DFT results

## Si(100)-(2×1), with one Cl on each dimer atom, reaction BCl3 → BCl2* + Cl* (opening one of the surface's Si-Si bonds), 1.18 nm² cell, gas at 10 Pa
transition-state theory on HSE06-D3(BJ)//r2SCAN+rVV10 results
remark: r2SCAN+rVV10 missed its lab check on sticking probabilities
k_B T² d ln k/dT for the reaction from the adsorbed state at 250 °C: 2.99 eV
log10 of the forward rate constant from the adsorbed state (s⁻¹) at 250 °C: -18.1
log10 of the backward rate constant (s⁻¹) at 250 °C: 1.6
log10 of the gross forward rate per site in s⁻¹ at 250 °C, not corrected for the reverse reaction: -27.3

## GaP [F-43m], Zn on Ga's site at the Ga core of the 90° Shockley partial, Burgers vector 1/6⟨112⟩, line along ⟨110⟩, glide plane (111), core structure: glide set, with the double-period reconstruction, one defect per 15.4 Å of line
r2SCAN results
remark: this method missed its lab check in Si; only the best place tried, as it's hardly bound or is repelled; includes the potential of a charged line, which depends on the cell
segregation energy from the bulk (charge state -1) to the dislocation core (charge state +1), Fermi level at mid-gap, sign chosen so that positive means attraction: -0.11 eV

## bare W(110) surface, reaction [C8H17O3P]H* + HfCp(NMe2)3 → [C8H17O3P]Hf(C5H5)(NMe2)2* + HNMe2 (HfCp(NMe2)3 = (cyclopentadienyl)tris(dimethylamido)hafnium) at a full inhibitor layer of octylphosphonic acid (bound by OctPO3H2 → PC8H18O3* + ½ H2; 5.4 per nm²), less one molecule per cell,, supercell area 1.48 nm², p_gas = 10 Pa
transition-state theory on optB88-vdW//r2SCAN+rVV10 results
remark: not checked against measurements; from a constrained structure, not a true saddle; the final products' energy is unknown; the reference layer relaxed to a lower form; with estimated vibrations
log10 of the net rate per site in s⁻¹ at 150 °C, ignoring competing reactions: -84.3
log10 of the net rate per site in s⁻¹ at 250 °C, ignoring competing reactions: -69.6
log10 of the net rate per site in s⁻¹ at 350 °C, ignoring competing reactions: -59.5

## a-InGaZnO4 (cooling rate 270 K/ps), O atom (neighbours Ga at 1.89 Å (which has 4 O), Ga at 1.91 Å (4 O), Ga at 1.98 Å (4 O); 1.68 Å from the defect) at an O vacancy (charge +2; the missing O was bonded to 1 In and 2 Ga; nearest metals Ga at 1.6 Å, Ga at 2.1 Å, In at 2.3 Å, In at 3.3 Å and Zn at 3.6 Å)
r2SCAN results
remark: not checked against measurements; a learned potential made the glass; includes a lasting rearrangement of the glass; without the cell's charged background, about 0.2 eV higher per unit of positive charge; with the core hole its sign may differ
initial-state chemical shift of the O 1s binding energy from its mean in the defect-free film: 1.04 eV
change in the atom's initial-state O 1s binding energy on introducing the defect: 0.90 eV

## conversion of adsorbed ethylcyclopentadiene to surface-bound ethylcyclopentadienyl and atomic hydrogen on Co(0001), EtCpH: 1-ethylcyclopentadiene
rev-vdW-DF2 results
C-H bond length in the transition state (breaking bond): 1.42 Å
TS imaginary mode frequency with a frozen slab (absolute value): 826 cm-1
q_Bader(ads) at the TS: -0.53 e
ΔZPE‡ (forward): -0.12 eV

## bilayer of a-SiO2 on top of a-InGaZnO4, Zn atom (bonded to 4 O at 1.90 to 2.05 Å; 2.4 Å from the defect's centre; 3.8 Å into the amorphous InGaZnO4 from the interface) at interstitial H (charge +1; 6.0 Å into the amorphous InGaZnO4 from the interface) in a stack
PBEsol ΔSCF on HSE06 geometries results
remark: atoms' shifts narrowly missed their lab check; one small model of the interface
Zn 2p core-level shift relative to the same atom in the defect-free structure: 0.53 eV
Zn 2p chemical shift due to initial-state effects, relative to the same atom in the defect-free system: 0.47 eV
contribution of final-state screening to the zinc 2p XPS shift compared with the same atom without the defect: 0.06 eV

## 4H-SiC [P63mc], boron-on-carbon substitution paired with fluorine at an interstitial site, 4H polytype, charge +1, spin 1/2, on the quasi-cubic site of C, about Cs symmetry, nucleus: Si with 3 C at 1.87 to 1.90 Å and 1 B at 1.92 Å, 1.92 Å from the atom with the most spin, mean of 2 alike
PBEsol on HSE06 geometries results
remark: the isotropic part lacks core polarization
Fermi-contact hyperfine coupling a for silicon-29: 8.72 MHz
silicon-29 dipolar hyperfine coupling constant (A∥ − A_iso)/2: -2.77 MHz

## dissociative electron attachment to gas-phase WCl(OH) forming OH⁻ and WCl
ωB97M-V//ωB97X-D3(BJ) results
remark: not checked against measurements; a ground state's spin is unsure
thermochemical reaction threshold ΔE(0 K): 3.58 eV

## adsorption system SiH3OC(CH3)(CHC(CH3)(O)) on ruthenium (10-11)
optB88-vdW//rev-vdW-DF2 results
remark: the same calculation in rev-vdW-DF2 missed its lab check; a lower, chelated state may have been missed; some starts fell apart, so it may be short-lived
adsorption energy, with more negative values meaning stronger binding: -1.21 eV
formation energy relative to CH4(g), H2O(g), SiH4(g) and H2(g): 3.79 eV

## O adsorbed on free-standing single-layer InSe
rev-vdW-DF2 results
remark: the same atoms are lower as another defect; not checked against measurements
ΔH_f(q = 0) vs O2 gas: -0.19 eV

## organosilica glass (SiCOH) with Si:CH3 = 3:2 (model composition Si27C18O45H54), reaction Si-O + H2S → Si-SH + H-O of one molecule with one Si-O bond, one bond selected for low E_TS, r = 1.63 Å, θ(Si–O–Si) = 140°, nearest neighbors of attacked Si: 3 O and 1 C, of leaving O: 2 Si
r2SCAN+rVV10 results
remark: the glass is a bond-switching model; rough, as the saddle's unstable mode wasn't resolved
ΔZPE‡ relative to the separated gas molecule and glass host: 0.11 eV

## In2O3 in the amorphous phase, O atom (bonded to 3 In; 3.04 Å from the defect) at an O vacancy holding one H (charge -1; as H on metal; the missing O was bonded to 3 In; nearest metals In at 1.8 Å, In at 1.9 Å, In at 2.2 Å, In at 3.5 Å and In at 3.5 Å)
HSE06 on r2SCAN geometries results
remark: such values missed their lab check; a learned potential made the glass; it may ionize in a larger cell; metals trap two of the electrons, and in HSE06 such forms are almost never as stable as charge +1
¹⁷O quadrupole coupling C_Q (eQV_zz/h): 5.63 MHz

## cation-substituted wurtzite AlN with 12.5 Mg and 12.5 Hf atoms per 100 cation sites and the dopants filling whole columns normal to the basal plane, relaxed lattice, Al36Mg6Hf6N48 simulation cell
r2SCAN+rVV10 results
average Born effective charge of Al perpendicular to the c axis: 2.58 e
average Born effective charge of Al along the c axis: 2.69 e
average Born effective charge of Hf perpendicular to the c axis: 3.49 e
average Born effective charge of Hf along the c axis: 4.19 e
average Born effective charge of Mg perpendicular to the c axis: 1.86 e
average Born effective charge of Mg along the c axis: 2.15 e

## W-site Co in free-standing 2H-WSe2 single layer
r2SCAN+rVV10+SOC results
remark: such values missed their lab check
(1+/0) defect level above the top of the valence band: -0.04 eV
donor ionization energy (1+/0): 1.46 eV
defect level ε(+1/0) with respect to the vacuum level: -5.13 eV
acceptor ionization energy (0/1-): 0.85 eV
(0/1-) defect level below the bottom of the conduction band: 0.56 eV
defect level ε(0/-1) with respect to the vacuum level: -4.24 eV

## Mo(CO)6 adsorbed on amorphous SiO2 (OSiMe3: 2.1 nm⁻², OH: 2.1 nm⁻²), adsorbed as the whole molecule, 0.69 per square nanometre
r2SCAN+rVV10 results
remark: not checked against measurements; one small patch, and a learned potential made the glass; the surface is metastable, as it has a lower form
E_ad (negative values indicate attraction to the surface): -0.69 eV

## a vacancy of O at the 180° domain wall on (010) in polar orthorhombic (Pca21) HfO2, with the tetragonal pattern kept and the polar layers in register, charge +2, defect at (0.25, 0.75, 0.25) of the non-polar parent's cell, 3-fold O site, one defect per 53 Å² of wall
LDA on r2SCAN+rVV10 geometries results
remark: not checked against measurements; uncorrected for its images' field, which can attract the wall
defect energy offset between the two domains, magnitude: 0.021 eV

## a-Al2O3 (7.2 F/nm²), surface Al atom (bonded to F and 4 O, and to O of the adsorbate; 1.7 Å below the adsorbate-free surface's top heavy atom) beside intact adsorbed iPrOH, areal coverage of 0.90 per square nanometer
HSE06 ΔSCF on r2SCAN+rVV10 geometries results
remark: its lab check passed, but had no case like this; one small patch, and a learned potential made the glass; the surface is metastable, as it has a lower form; its calibration, in a metal, may not carry over
E_B(Al 2p3/2) (adsorbate-free surface E_vac = 0, calibrated to one experimental line): 81.84 eV

## amorphous phase of In-Ga-Zn-O with 5:1:3 cation stoichiometry, O atom (neighbours Zn at 2.01 Å (which has 4 O), In at 2.17 Å (6 O), Zn at 2.34 Å (5 O), In at 2.43 Å (6 O), In at 2.48 Å (6 O)), quenched structure 2 without defects, reorganized into a lower-energy form, spectrum broadened by 1 eV, energy scale aligned using the measured ZnO peak
LAK with a full core hole on r2SCAN geometries results
remark: such values missed their lab check; a learned potential made the glass
O K-edge absorption onset at a cross section of 0.25 Mb: 531.29 eV
centre of gravity of the oxygen K-edge X-ray absorption spectrum over 528–548 eV: 537.95 eV
energy position of peak 1 of 3 in the O K-edge X-ray absorption near-edge structure: 533.0 eV
O K-edge absorption peak energy (2nd of 3 peaks): 537.3 eV
photon energy at the 3rd of 3 O K-edge absorption maxima: 543.8 eV

## organosilicate glass (SiCOH) with CH2 as a quarter of its bridges (modelled as Si32C16O48H32), one H2O molecule, at one cell's bottleneck, centred 1.75 Å from the nearest atom of the undisturbed glass, closest contact H to O 1.89 Å
r2SCAN+rVV10 results
remark: the glass is a bond-switching model
hopping distance for the barrier crossing: 3.2 Å
maximum net displacement of a glass atom in the jump over the barrier: 0.2 Å
migration energy E_m for that individual jump from its shallower side, computed with coarser settings: 0.22 eV
energy barrier for that single jump from its lower-energy side at coarser settings: 0.25 eV

## pair of neutral Fe and Nb atoms in vacuum, lowest-lying state found, measured from the free-atom dissociation limit
scalar-relativistic r2SCAN results
remark: not checked against measurements
interatomic potential at 1.2 Å: 29.65 eV
interatomic potential at 1.3 Å: 15.26 eV
interatomic potential at 1.4 Å: 6.754 eV
interatomic potential at 1.5 Å: 1.973 eV
interatomic potential at 1.6 Å: -0.502 eV
interatomic potential at 1.8 Å: -2.179 eV

## single Ru adatom at a triangular-microfacet step edge (B step) on the (111) face of Cu
transition-state theory on PBEsol with r2SCAN+rVV10's prefactor results
remark: the same calculation in r2SCAN+rVV10 missed its lab check on barriers; the adatom is metastable, as it's lower once it enters or rearranges the surface; only a scale, as the barrier is under 3 kT
rate constant k(25 °C) per path for terrace hops: 2e+11 s⁻¹
rate constant k(100 °C) per path for terrace hops: 2.9e+11 s⁻¹
rate constant k(250 °C) per path for terrace hops: 4.5e+11 s⁻¹
rate constant k(400 °C) per path for terrace hops: 5.8e+11 s⁻¹

## gas-phase reaction SiF3N(CH3)2 → SiF3N(CH2)(CH3) + H
ωB97M-V//PBE0-D3(BJ) results
remark: not checked against measurements
molar enthalpy of reaction at 298 K: 391.0 kJ mol⁻¹

## the reaction (CH3)3CNH2* → (CH3)3CNH* + H* on Mo(111)
harmonic transition-state theory on optB88-vdW//rev-vdW-DF2 results
remark: the same calculation in rev-vdW-DF2 missed its lab check on barriers
decadic logarithm of the forward rate coefficient in s⁻¹ at 200 °C: 5.9
decadic logarithm of the forward rate coefficient in s⁻¹ at 300 °C: 7.0
decadic logarithm of the forward rate coefficient in s⁻¹ at 400 °C: 7.8
300 °C reverse rate constant per site at unit coverages, log10(k/s⁻¹): -0.4
log10 of the reactive sticking probability at 300 °C: 0.0

## amorphous indium gallium oxide with an atomic In:Ga ratio of 1:2, O atom (bonded to 1 In and 2 Ga at 1.84 to 2.19 Å), quenched structure 2, no defects
r2SCAN with semicore states results
remark: such values missed their lab check; a learned potential made the glass
¹⁷O quadrupole coupling C_Q (eQV_zz/h): 4.97 MHz